Simulation summary

We ran PBEsol+SOC on Ca2FeO3 (No. 164) and found that its magnetization M is 0.7 μB/atom. When Ti3Co2Cu (No. 123) (+3% biaxial (001) strain at constant perpendicular cell length) is calculated with r2SCAN (remark: doubtful), the magnetization M is 0.2 μB/atom. When Ba6CoNi2Ge3 (No. 8) is calculated with HSEsol, the magnetization M is 0.2 μB/atom. We ran r2SCAN on CaIr2O6 (P-31m) and found that its magnetization M is 0.4 μB/atom. We ran LDA on Cu2CdVS2Se2 (No. 42) and found that its magnetization M is 0.1 μB/atom. We ran optB88-vdW on CrTiSi3C5 (No. 156) and found that its magnetization M is 0.2 μB/atom. When CrCo8 (I4/mmm) is calculated with r2SCAN (remark: doubtful: the cell isn't fully relaxed), the magnetization M is 1.9 μB/atom. We ran r2SCAN on β-ErH2 (Fm-3m) (-1% biaxial strain in the (110) plane) and found that its magnetization M is 0.9 μB/atom.